Simulation summary

Q: What does r2SCAN give for a neutral V_{Sn} center (site 1 of 2) in orthorhombic Sn₂GeSiO₈ [No. 35] (24-atom cell, μi = μi(pure element)) (remark: doubtful: it includes the strain energy of another functional's geometry)?
A: The formation enthalpy is 11.42 eV.

Task: estimate the MACE-MPA-0 (machine-learned potential) result for a neutral V_{Au} center in tetragonal NaAu₂ [No. 141] (in-plane strain: -0.5% biaxial, plane: (001), cell size: 24 atoms, μ_Na at the Na-rich limit).
Answer: formation enthalpy 0.26 eV